DFT results

When a neutral Zn-on-Mg antisite defect (Zn_Mg) (site 1 of 2) in ZnMgSiO₄ (C2/m) (28-atom cell) is calculated with LDA, the calculated maximum gap around the Fermi energy is 3.099 eV and the calculated energy separation between the highest filled and lowest empty states is 3.099 eV.
When Ga₂AgAsSe₂ (I-4m2) is calculated with HSE06, the calculated maximum gap around the Fermi energy is 0.891 eV and the calculated energy separation between the highest filled and lowest empty states is 0.891 eV.
When Pb₆SSe₃Te₂ (Pmm2) is calculated with HSE06, the calculated maximum gap around the Fermi energy is 0.717 eV and the calculated energy separation between the highest filled and lowest empty states is 0.717 eV.
When Cl-site Br (Br_Cl) in cesium vanadium chloride (CsVCl₆) (F-43m) (1 in 24) is calculated with r2SCAN, the calculated maximum gap around the Fermi energy is 0.898 eV and the calculated energy separation between the highest filled and lowest empty states is 0.898 eV.
When a neutral S vacancy (V_S) in potassium silver zirconium sulfide (K₂Ag₂ZrS₄) (C2) (36-atom cell) is calculated with HSE06, the calculated maximum gap around the Fermi energy is 2.743 eV and the calculated energy separation between the highest filled and lowest empty states is 2.743 eV.
When N-site P (P_N) (site 1 of 6) in scandium indium aluminum nitride (Sc₄InAlN₆) (P3m1) (1 in 24) is calculated with HSE06, the calculated maximum gap around the Fermi energy is 1.127 eV and the calculated energy separation between the highest filled and lowest empty states is 1.127 eV.
Experimentally, undoped Ta2O5 (phase not stated) has a band gap of 4.2 eV (300 K). We ran HISS on O-site Se (Se_O) (site 3 of 3) in tantalum oxide (Ta₂O₅) (Cmmm) (5% Se) and found that its calculated maximum gap around the Fermi energy is 3.014 eV and its calculated energy separation between the highest filled and lowest empty states is 3.014 eV.
When In substituting for Zn in Zn2CdTe3 (Cmc21) (25% In) is calculated with PBEsol, the calculated maximum gap around the Fermi energy is 0.545 eV and the calculated energy separation between the highest filled and lowest empty states is 0.000 eV.
When O-site S (S_O) (5-fold site) in sodium lanthanum titanium oxide (NaLaTiO₄) (P4/nmm) (6.25% S) is calculated with r2SCAN+D3(BJ), the calculated maximum gap around the Fermi energy is 2.585 eV and the calculated energy separation between the highest filled and lowest empty states is 2.585 eV.
When Sb-site Ta (Ta_Sb) (site 1 of 3) in SbTe (P-3m1) (1 in 18) is calculated with MN15, the calculated maximum gap around the Fermi energy is 1.139 eV, the calculated energy separation between the highest filled and lowest empty states is 1.139 eV, the net magnetic moment of the simulation cell (spin only) is 2 μ_B and the maximum local spin moment is 1.345 μ_B.
We ran PBEsol on Cd-site Al (Al_Cd) (next to 4 S) in Zn₃Cd₂S₃Se₂ (R3m) (25% Al) (remark: doubtful) and found that its calculated maximum gap around the Fermi energy is 0.248 eV.
In experiments on undoped BeS (F-43m), the band gap is 5.5 eV. We ran HSE06 on Be-site C (C_Be) in B3 BeS (1 in 27) and found that its calculated maximum gap around the Fermi energy is 1.781 eV and its calculated energy separation between the highest filled and lowest empty states is 1.781 eV.